Simulation summary

Compound & Symmetry & System & Functional & Remark & Result \\
\hline
cubic dititanium carbide & - & - & r2SCAN & - & density of electronic states g(E) within roughly 0.4 eV on either side of the Fermi level 0.495 states/eV per atom \\
CrTiCN & P-1 & neutral Ti vacancy (next to 2 C and 4 N), 32-atom cell & r2SCAN & doubtful: the result may owe much to the strain of another method's geometry & density of electronic states g(E) within roughly 0.4 eV on either side of the Fermi level 0.341 states/eV per atom; spin polarization around the Fermi energy -12.07 %; total spin moment per cell 0.622 μB \\
WPd3Cu2 & P4/mmm & Cr substituting for W, 1 in 4 & HSE06 & - & density of electronic states g(E) within roughly 0.4 eV on either side of the Fermi level 0.399 states/eV per atom; spin polarization around the Fermi energy -5.51 %; maximum local spin moment 3.442 μB \\
alpha-tin & - & substitutional C impurity (CSn), substitution level 1/32 & vdW-DF3-opt1 & - & density of electronic states g(E) within roughly 0.4 eV on either side of the Fermi level 0.137 states/eV per atom \\
CHfNNb & P3m1, No. 156 & Mo on the Hf site (MoHf) (next to 6 N), doped with 25% molybdenum & HSE06 & - & density of electronic states g(E) within roughly 0.4 eV on either side of the Fermi level 0.310 states/eV per atom \\
Y4As3Sb & Cmmm & - & HSE06 & - & density of electronic states g(E) within roughly 0.4 eV on either side of the Fermi level 0.073 states/eV per atom \\
Co$_{4}$Ir$_{3}$ & R3m, No. 160 & Ru on the Co site (RuCo) (site 3 of 4), doped with 25% ruthenium & r2SCAN & - & density of electronic states g(E) within roughly 0.4 eV on either side of the Fermi level 1.044 states/eV per atom; spin polarization around the Fermi energy -26.41 %; total spin moment per cell 6.005 μB; maximum local spin moment 1.944 μB \\
CuMg$_{2}$Sc & P4mm, No. 99 & neutral Cu-on-Mg antisite (CuMg) (12-fold site), 32-atom supercell & HSE06 & - & density of electronic states g(E) within roughly 0.4 eV on either side of the Fermi level 0.433 states/eV per atom \\
Mg2TiSn & P4/mmm & - & r2SCAN+SOC & - & density of electronic states g(E) within roughly 0.4 eV on either side of the Fermi level 0.590 states/eV per atom \\
Ag$_{7}$Cu$_{5}$Ti$_{4}$ & P-43m, No. 215 & - & PBEsol & - & density of electronic states g(E) within roughly 0.4 eV on either side of the Fermi level 0.744 states/eV per atom \\
cubic Laves phase PuRu$_{2}$ & - & neutral Pu vacancy (VPu), 24-atom supercell & PBEsol & - & density of electronic states g(E) within roughly 0.4 eV on either side of the Fermi level 2.137 states/eV per atom; spin polarization around the Fermi energy 56.87 %; total spin moment per cell 26.4 μB; maximum local spin moment 4.492 μB \\
AlC$_{3}$Ta$_{4}$ MAX phase & - & Cu on the Al site (CuAl), doped with 16.7% copper & r2SCAN & - & density of electronic states g(E) within roughly 0.4 eV on either side of the Fermi level 0.252 states/eV per atom \\
Ba$_{2}$CuO$_{3}$ & Immm, No. 71 & Hf on the Ba site (HfBa), substitution level 1/10 & r2SCAN & - & density of electronic states g(E) within roughly 0.4 eV on either side of the Fermi level 0.190 states/eV per atom \\
IrPtSc$_{2}$ & Cmmm, No. 65 & neutral interstitial H atom (H$_{\mathrm{i}}$), 32-atom supercell & PBEsol & - & density of electronic states g(E) within roughly 0.4 eV on either side of the Fermi level 0.513 states/eV per atom \\
Ca$_{2}$PSb$_{2}$Sc$_{2}$ & I4/mmm, No. 139 & - & MS-PBEl & - & density of electronic states g(E) within roughly 0.4 eV on either side of the Fermi level 0.650 states/eV per atom \\
Ru$_{5}$Ta$_{2}$W & Fmm2, No. 42 & - & rev-vdW-DF2 & - & density of electronic states g(E) within roughly 0.4 eV on either side of the Fermi level 0.871 states/eV per atom \\
Ga$_{5}$Mg$_{2}$ & I4/mmm, No. 139 & Cu on the Mg site (CuMg), substitution level 1/12 & N12 & - & density of electronic states g(E) within roughly 0.4 eV on either side of the Fermi level 0.290 states/eV per atom \\
Co$_{2}$GeMn & Fm-3m, No. 225 & Cu on the Co site (CuCo), substitution level 1/16 & PBEsol & - & density of electronic states g(E) within roughly 0.4 eV on either side of the Fermi level 0.469 states/eV per atom; spin polarization around the Fermi energy 45.37 %; total spin moment per cell 38.09 μB; maximum local spin moment 2.996 μB \\
C$_{2}$Mo$_{2}$NbTa & P3m1, No. 156 & Zr on the Ta site (ZrTa), substitution level 1/4 & TM & - & density of electronic states g(E) within roughly 0.4 eV on either side of the Fermi level 0.383 states/eV per atom \\
Cu$_{3}$Ge$_{2}$Sr & P6$_{3}$/mmc, No. 194 & neutral Ge vacancy (VGe), 36-atom supercell & r2SCAN & - & density of electronic states g(E) within roughly 0.4 eV on either side of the Fermi level 0.391 states/eV per atom \\
Cu$_{4}$HfMg & F-43m, No. 216 & Pd on the Cu site (PdCu), substitution level 1/16 & MS-B86bl & - & density of electronic states g(E) within roughly 0.4 eV on either side of the Fermi level 0.454 states/eV per atom \\
beta1-AlCu$_{3}$ & Fm-3m, No. 225 & Li on the Cu site (LiCu) (next to 4 Al and 4 Cu), doped with 16.7% lithium & optB86b-vdW & - & density of electronic states g(E) within roughly 0.4 eV on either side of the Fermi level 0.269 states/eV per atom \\
AuBa$_{2}$Ge$_{3}$Pd$_{4}$ & P-4m2, No. 115 & Zn on the Au site (ZnAu), substitution level 1/4 & optPBE-vdW & - & density of electronic states g(E) within roughly 0.4 eV on either side of the Fermi level 0.530 states/eV per atom \\
Al$_{2}$Cu$_{5}$V & Pmmm, No. 47 & neutral vanadium vacancy (Vac$_{\mathrm{V}}$), 32-atom supercell & HSE03 & - & density of electronic states g(E) within roughly 0.4 eV on either side of the Fermi level 0.238 states/eV per atom; spin polarization around the Fermi energy -3.15 %; total spin moment per cell 2.626 μB; maximum local spin moment 2.421 μB \\
Ta$_{5}$Te$_{2}$ & - & Sb on the Ta site (SbTa) (next to 13 Ta and 1 Te) in a sheet, substitution level 1/20 & r2SCAN & - & density of electronic states g(E) within roughly 0.4 eV on either side of the Fermi level 0.567 states/eV per atom \\
In$_{6}$SSe & P2/m, No. 10 & - & r2SCAN & - & density of electronic states g(E) within roughly 0.4 eV on either side of the Fermi level 0.353 states/eV per atom; mixing enthalpy with respect to R-3m In$_{3}$Se and R-3m In$_{3}$S 3.085 meV atom⁻¹ \\
Al$_{2}$Fe$_{5}$Ga & I4/mmm, No. 139 & neutral Fe vacancy (VFe) (next to 8 Fe), 32-atom supercell & PBEsol & - & density of electronic states g(E) within roughly 0.4 eV on either side of the Fermi level 0.919 states/eV per atom; spin polarization around the Fermi energy -33.63 %; total spin moment per cell 24.78 μB; maximum local spin moment 2.364 μB \\
Zr6IrSb2 & P-62m & - & HSE06 & - & density of electronic states g(E) within roughly 0.4 eV on either side of the Fermi level 0.556 states/eV per atom; Voigt–Reuss–Hill shear modulus 72.89 GPa; Young's modulus E in the Hill approximation 183.9 GPa; stiffness matrix element C11 224.3 GPa; stiffness matrix element C12 96.59 GPa; stiffness matrix element C13 80.57 GPa \\
Hg$_{19}$Rb$_{5}$ & I4/m, No. 87 & Cd on the Hg site (CdHg) (4-fold site), substitution level 1/19 & r2SCAN & - & density of electronic states g(E) within roughly 0.4 eV on either side of the Fermi level 0.358 states/eV per atom \\
AuBi$_{2}$Y & C2/m, No. 12 & In on the Au site (InAu), substitution level 1/8 & HSE06 & - & density of electronic states g(E) within roughly 0.4 eV on either side of the Fermi level 0.271 states/eV per atom \\
MgHfNi4 & F-43m & - & mBEEF & - & density of electronic states g(E) within roughly 0.4 eV on either side of the Fermi level 0.717 states/eV per atom \\
GaMn$_{6}$Sn$_{5}$Zr & P-6m2, No. 187 & - & BEEF-vdW & - & density of electronic states g(E) within roughly 0.4 eV on either side of the Fermi level 0.755 states/eV per atom; spin polarization around the Fermi energy -15.82 %; maximum local spin moment 2.619 μB \\